Computed values

r²SCAN+rVV10 gives one adsorbed Nb atom on an Ir(111) substrate (unreacted with the surface) (remark: this method missed its lab check) a binding energy against the free atom (positive if bound) of 7.09 eV.

r²SCAN-D4/SMD//B3LYP-D4 gives the aqueous cleavage of the Si-N bond of SiCl(OH)2-NHSiH3 (a cluster model of nitride with leftover Cl) by HO2⁻ (keeping its O-O bond) (associative pathway, 3 additional explicit waters, etchant concentration 1 mol/L) (remark: this method missed its lab check) a Gibbs energy of the third intermediate relative to the separated reactants (adduct, 25 °C) of 2.5 kJ/mol, a Gibbs energy of the fourth transition state relative to the separated reactants (Si-N breaks, 25 °C) of 6.9 kJ/mol and a Gibbs energy of the product complex relative to the separated reactants (25 °C) of -39.4 kJ/mol.

r²SCAN gives GaP (F-43m) with Ge on 3.12% of the P sites (7.7×10²⁰ cm⁻³) (periodic array of neutral dopants, at the undoped r2SCAN lattice, no spin-orbit coupling) (remark: not checked against measurements) a number of free holes per dopant of 1.

transition-state theory on ωB97M-V//r²SCAN+rVV10 predicts that the reaction NH3(g) → NH2* + H* (dissociative adsorption; NH2 goes to the B atom and H to the N atom) at two bonded surface atoms (bare B and bare N) on clean GaN(10-10) (1.32 nm² cell) (remark: r2SCAN+rVV10 missed its lab check on barriers; a higher saddle may lie on the way; the adsorbed state is at another site) has a log10 of the rate constant of crossing the barrier in s⁻¹ (from the adsorbed state, 700 °C) of 3.8, a log10 of the rate constant of crossing the barrier in s⁻¹ (from the adsorbed state, 900 °C) of 5.4 and a log10 of the rate constant of crossing the barrier in s⁻¹ (from the adsorbed state, 1100 °C) of 6.6.

B3LYP-D4/C-PCM predicts that the first intermediate in the aqueous cleavage of the Si-N bond of Si(NHSiH3)(NH2)2-NHSiH3 (a cluster model of silicon nitride) by HF with HCl (3 further explicit waters, etchant at 1 mol/L, its parts already together, associative path; at this point: adduct) has a Si-N distance (bond to the leaving group) of 1.721 Å, a Si-F distance (new bond) of 1.724 Å and an angle between the new bond and the bond to the leaving group of 90 degrees.

r²SCAN+rVV10 gives polar orthorhombic (Pca21) HfO2 with Ce on 12.5% of the cation sites ((111) film at +2% biaxial strain, one quasi-random Hf28Ce4O64 cell, uniform polarization reversal through the tetragonal structure) a volume per cation site (at the transition state) of 34.65 Å³ and a calculated band gap (at the transition state) of 2.45 eV.

r²SCAN+rVV10 with PBEsol's Born charges and ε∞ predicts that a (001) superlattice of anatase TiO2 and ZrO2 (5 and 1 cation planes in turn, stress-free, space group C2, the ideal anatase cell's axes a ≤ b, single domain at 0 K and fixed strain) (remark: this method missed its lab check; functionals disagree on whether it's polar; the cell is polar, so this may be a frozen ferroelectric's response) has a lowest principal static permittivity of 23.5, a middle principal static permittivity of 74.8 and a highest principal static permittivity of 80.4.

r²SCAN + defect scattering theory predicts that the hydrogen-vacancy pair (Hᵢ–Vac_Zr) in ZrAl₃ (I4/mmm, tetragonal) (ZrAl3 prototype, tI16) (remark: not checked against measurements) has a residual resistivity in the dilute limit (averaged over directions) of 39.5 μΩ cm per at.%, a residual resistivity in the dilute limit (along a) of 31.0 μΩ cm per at.% and a residual resistivity in the dilute limit (along c) of 56.5 μΩ cm per at.%.

HSE gives scandium replacing indium (Sc_In) in AlInP₂ (P4̄m2, tetragonal) a distance from the Sc atom to its nearest neighbour, P (charge 0) of 2.53 Å and a displacement of the Sc atom from the lattice site (charge 0) of 0.01 Å.

DD-r²SCAN predicts that phosphorus replacing oxygen (P_O) in beta-Ga₂O₃ (O site, CN = 4 (Ga), d_avg = 2.01 Å, M = 0 μB (q = +5), 1 μB (q = +4)) (remark: it has rearranged away from the named sites; the same atoms are lower as another defect; one charge is never the lowest (negative U); an unsure charge correction) has a mass-weighted displacement ΔQ between the charge states (+5/+4) of 4.23 amu^½ Å and a largest displacement of an atom between the charge states (+5/+4) of 0.45 Å.

r²SCAN+rVV10 on rev-vdW-DF2 geometries predicts that an ordered monolayer of the phosphonic acid C6H2F5O3P (R-PO(OH)2 → RPO3H* + H*, R = pentafluorophenyl, H* on a surface anion) on bare (101̄0) surface of GaN (packing density 3.04 molecules/nm², 1 per supercell) (remark: this kind of calculation missed its lab check; such changes were mostly too negative; protons moved, so the layer isn't quite the equation's product) has a change in work function on coating (the step in the vacuum level, with no band bending) of 2.06 eV.

r²SCAN+rVV10 gives an N atom (in C12H33HfN4, which has no bond to the surface; bonded to H, 2 C and Hf) of reacted Hf(NEtMe)4 (turned into C12H33HfN4 (with H from the slab, with no bond to the surface)) on Ru(0001) fully covered with fcc-site H (coverage = 0.63/nm2) (remark: other products may be lower) a bond length N-H of 1.04 Å, a shortest bond length N-C of 1.49 Å, a longest bond length N-C of 1.50 Å, a bond length N-Hf of 2.34 Å and a height above the adsorbate-free surface's top heavy atom of 3.5 Å.

G0W0@r²SCAN + r²SCAN relaxation energies predicts that gold replacing aluminum (Au_Al) in Al₃InAs₄ (P4̄3m, cubic) (atomically ordered alloy) (remark: spin-orbit coupling matters here, and is left out; less sure for a partly filled d or f shell; a lower state may be missing; not converged with the cell's size; not checked against measurements) has a transition level above valence band (+1/0) of 0.42 eV and a transition level above valence band (0/-1) of 0.83 eV.

r²SCAN on HSE06 geometries gives the nitrogen-nitrogen pair (N_O–N_O) in ZrHfO₄ (Pc, monoclinic) (polar o-phase, (001)-layered Hf/Zr superlattice, q = -1, spin-1/2, sites: O with 2 Hf + 1 Zr at 2.11 Å on average, and O with 2 Hf + 2 Zr at 2.19 Å on average, ~C1 local symmetry) (remark: this charge is never the stable one) a net spin on all the Hf atoms of -0.01 electrons, a net spin on all the N atoms of 0.87 electrons, a net spin on all the O atoms of 0.15 electrons and a net spin on all the Zr atoms of -0.01 electrons.

binary-encounter-Bethe (BEB) theory on Hartree-Fock orbitals with an ωB97M-V threshold gives gaseous Te(NH2)(OtBu) (name: amido(tert-butoxo)tellurium) (remark: not checked against measurements) a total electron-impact ionization cross section at 8 eV of 0.000697 Å², a total electron-impact ionization cross section at 10 eV of 0.663 Å², a total electron-impact ionization cross section at 12 eV of 1.37 Å², a total electron-impact ionization cross section at 15 eV of 3.07 Å², a total electron-impact ionization cross section at 20 eV of 7.02 Å² and a total electron-impact ionization cross section at 30 eV of 13.0 Å².

PBEsol on r²SCAN+rVV10 geometries gives a wurtzite-phase AlN (0001) layer between two grounded Ti-terminated TiN (111) contacts (8 cation planes thick, rock-salt TiN strained to fit the film, abrupt single-domain model, with 1/3 N removed for each outermost cation at its top interface, polarized away from the top interface) (remark: not checked against measurements; sensitive to spin in the reference capacitor) a shift of the top interface's electron barrier from the stoichiometric interface's of -0.96 eV.

RPBE predicts that Fe (Im3̄m, cubic) (sheared along [1̄1̄1] on (123), cell otherwise free to relax) (remark: functionals differ widely for this metal) has a true shear stress (at 1.4% shear strain) of 0.90 GPa, a true shear stress (at 3.5% shear strain) of 2.11 GPa, a true shear stress (at 7% shear strain) of 3.68 GPa, a true shear stress (at 10.5% shear strain) of 4.94 GPa, a true shear stress (at 12.2% shear strain) of 5.33 GPa and a true shear stress (at 14% shear strain) of 5.40 GPa.

transition-state theory on rev-vdW-DF2//r²SCAN+rVV10 predicts that the reaction O-H* + Si2Cl6 → O-Si(SiCl3)Cl2* + HCl (first ligand exchange; SiCl3 = trichlorosilyl) on chlorinated α-Al₂O₃ (0001) surface with 5.1 terminal Cl and 5.1 bridging OH per nm² (in-plane supercell area of 1.37 nm²) (remark: r2SCAN+rVV10 missed its lab check on barriers) has a log10 of the rate of crossing the barrier in s⁻¹ (from the gas at 1 Torr, per free site, 100 °C) of -34.6, a log10 of the rate of crossing the barrier in s⁻¹ (from the gas at 1 Torr, per free site, 200 °C) of -27.4, a log10 of the rate of crossing the barrier in s⁻¹ (from the gas at 1 Torr, per free site, 300 °C) of -22.7, a log10 of the rate of crossing the barrier in s⁻¹ (from the gas at 1 Torr, per free site, 400 °C) of -19.4, a log10 of the rate constant of crossing the barrier in s⁻¹ (from the adsorbed state, 100 °C) of -25.3 and a log10 of the rate constant of crossing the barrier in s⁻¹ (from the adsorbed state, 200 °C) of -17.5.

r²SCAN gives the 21 O atoms (those within 4 Å of the defect) at an O vacancy with one H 3.5 Å away (charge -1; as H on metal; the missing O was bonded to 1 In and 3 Zn; the metals nearest to the vacant site are In at 1.6 Å, In at 1.8 Å, Zn at 2.0 Å, Zn at 3.6 Å and In at 3.9 Å) in amorphous InGaZnO4 (cooled at 270 K/ps) (remark: not checked against measurements; a learned potential made the glass; metals trap two of the electrons, and in HSE06 such forms are almost never as stable as charge +1; includes a lasting rearrangement of the glass; without the cell's charged background, about 0.2 eV higher per unit of positive charge) a mean initial-state O 1s binding-energy shift (relative to the same atoms without the defect) of 0.07 eV.

rev-vdW-DF2 predicts that the reaction Al(CH3CH(CH2)CH3)2Cl* → Al(CH3CH(CH2)CH3)Cl* + CH3CH(CH2)CH3* on Al/Cu-terminated θ-CuAl2(101) has a Al-C distance in the transition state (breaking bond) of 2.48 Å, a magnitude of the transition state's imaginary frequency (rigid slab) of 91 cm-1, a net Bader charge on the adsorbate in the transition state of -0.26 e and a zero-point correction to the forward barrier of -0.01 eV.

HSE gives the zinc-nickel pair (Zn_Si–Niᵢ) in diamond cubic Si (Fd3̄m, cubic) (charge -1, spin 1/2, about Cs symmetry, nucleus: Si with 1 Ni at 2.30 Å and 4 Si at 2.35 to 2.45 Å, 2.3 Å from the atom with the most spin) (remark: the isotropic part lacks core polarization) an isotropic ²⁹Si hyperfine coupling a of -11.3 MHz and an axial ²⁹Si hyperfine coupling b (A∥ = a + 2b) of -9.38 MHz.

PBE0-D3(BJ)//ωB97X-D3(BJ) predicts that the reactant complex of the gas-phase protolysis In(CH3O)2(CH3) + CH3OH → In(CH3O)3 + CH4 (singlet) (remark: not checked against measurements) has an enthalpy at 298 K relative to the separated reactants of -68.8 kJ/mol.

r²SCAN+rVV10 gives Ti substituting for Co at the coincidence interface of Si-terminated CoSi2(111) with two sheets of graphene (one solute atom per 1.10 nm², matched at 3:7 surface cells, rotated by 10.9°, graphene strained by 0.1% and 0.1%) (remark: not checked against measurements; an idealized interface, with no sites tried inside the graphene; a lower, rearranged form isn't counted) a free-surface segregation energy from its most stable form, off the lattice sites beside an empty Co site, in bulk CoSi2 (negative if bound) (solute on the CoSi2 fracture surface) of -0.29 eV.

transition-state theory on RPBE with r²SCAN+rVV10's prefactor gives one adsorbed Cr atom on an Ag(100) substrate (remark: the same calculation in r2SCAN+rVV10 missed its lab check on barriers) a rate per path of hopping in the easiest direction (25 °C) of 130000 s⁻¹, a rate per path of hopping in the easiest direction (100 °C) of 4.1e+06 s⁻¹, a rate per path of hopping in the easiest direction (250 °C) of 2.1e+08 s⁻¹ and a rate per path of hopping in the easiest direction (400 °C) of 1.8e+09 s⁻¹.

HSE06 on r²SCAN geometries predicts that an O atom (bonded to 3 Ga; 2.59 Å from the defect) at interstitial H (charge -1; as a hydroxyl; nearest metals Ga at 2.4 Å, In at 2.5 Å, In at 2.6 Å, Ga at 2.6 Å and Ga at 2.8 Å) in indium gallium oxide (amorphous, 1 In per 1 Ga) (remark: such values missed their lab check; a learned potential made the glass; it may ionize in a larger cell; metals trap two of the electrons, and in HSE06 such forms are almost never as stable as charge +1; includes a lasting rearrangement of the glass) has a quadrupole coupling C_Q of ¹⁷O of 6.08 MHz.

CCSD(T) with measured sublimation enthalpies gives the reaction WOF4(g) + H2(g) + 4/3 NH3(g) → W(s) + 2/3 N2(g) + H2O(g) + 4 HF(g) a reaction enthalpy at 298 K of 2.11 eV.

HSE06 on r²SCAN geometries predicts that an O atom (bonded to 2 Ga and 1 Zn; 2.61 Å from the defect) at an O vacancy holding one H (charge -1; as H on metal; the missing O was bonded to 2 In and 2 Zn; nearest metals In at 1.4 Å, In at 2.3 Å, Zn at 2.4 Å, Zn at 3.1 Å and Zn at 3.1 Å) in amorphous mixed oxide of indium, gallium and zinc in the atomic proportions 2:1:3 (remark: such values missed their lab check; a learned potential made the glass; it may ionize in a larger cell; metals trap two of the electrons, and in HSE06 such forms are almost never as stable as charge +1) has a quadrupole coupling C_Q of ¹⁷O of 6.04 MHz.

r²SCAN+rVV10 predicts that H-adsorbed cubic TaN(100) (θ = 10.4 H/nm², initially adsorbate-free surface) (surface area of 0.77 nm² per cell) (remark: a rebuilt layer, which a real surface needn't reach; the slab may be too thin; the starting surface has a lower form) has a mean Bader charge (added H bonded to 2 Ta) of -0.54 e and a mean H-Ta bond length (added H bonded to 2 Ta) of 1.924 Å.

PBEsol ΔSCF on r²SCAN+rVV10 geometries predicts that a Cl atom (in Cl3Ti; bonded to Ti, and to Ti of the surface) of the adsorbed product of the step O-H* + TiCl4 → O-TiCl3* + HCl on surface-hydroxylated anatase TiO₂(001) (4.7 OH_t/nm²) (coverage = 0.78/nm2) (remark: not checked against measurements; the real surface's full reconstruction is left out; the product may have lower forms) has a core-level Cl 2p3/2 binding-energy shift (relative to Cl bonded to Ti in gaseous TiCl4) of -2.08 eV.

HSE predicts that the germanium-oxygen pair (Ge_Al–O_N) in wurtzite AlN (charge -1, spin 1/2, about C1 symmetry, nucleus: Al with 4 N at 1.88 to 1.90 Å, 5.15 Å from the atom with the most spin) (remark: this charge is never the stable one; the isotropic part lacks core polarization) has an isotropic ²⁷Al hyperfine coupling a of 15.8 MHz and an axial ²⁷Al hyperfine coupling b (A∥ = a + 2b) of 0.96 MHz.

DFT-LDA gives a bilayer of GaSe-type Ga2SeTe (Se-Ga-Ga-Te from the bottom) on SnSe2 sliding from AbC AbbA to AbC BccB stacking (stacking listed bottom to top, anions in uppercase, layers strained to a common in-plane lattice constant) (remark: not checked against measurements; rough, as the gap is nearly or fully closed) a change in the electrostatic potential step (vacuum above minus below) of 66.3 mV, a switchable 2D polarization (half the magnitude of the change in the vertical dipole per area) of 0.294 pC/m, a sliding barrier (out of AbC AbbA stacking) of 29.00 meV per unit cell, a sliding barrier per area (out of AbC AbbA stacking) of 2.296 meV/Å², a sliding barrier (out of AbC BccB stacking) of 15.04 meV per unit cell and a peak interlayer shear stress (out of AbC AbbA stacking) of 495 MPa.

ωB97M-V/SMD//B3LYP-D4 predicts that IM2 in H2O-driven scission of the Si–Ge bond of the SiGe model cluster Si(GeH₃)(OH)F–GeH₃ in water (3 further explicit waters, in pure water, associative path; at this point: with the bond broken and a new group on the center) has an intrinsic atomic orbital charge on the central Si of 1.61 e and an intrinsic atomic orbital charge on the leaving Ge of -0.29 e.